DFT results

[LDA] tetragonal YPt5As (P4/mmm): mean density of states in a window of roughly ±0.2 eV centred on EF = 0.281 states/eV per atom
[r2SCAN] orthorhombic IrCoRhAl4 (Amm2), +2% biaxial strain in the (001) plane: mean density of states in a window of roughly ±0.2 eV centred on EF = 0.415 states/eV per atom, strain energy = 12.21 meV per atom, mean in-plane stress σ∥ (positive = tensile) = 6.556 GPa
[r2SCAN+rVV10+SOC] orthorhombic La2AgAuSn4 (Amm2): mean density of states in a window of roughly ±0.2 eV centred on EF = 0.356 states/eV per atom
[r2SCAN] rhombohedral iron(III) sulfide (R-3c): mean density of states in a window of roughly ±0.2 eV centred on EF = 0.541 states/eV per atom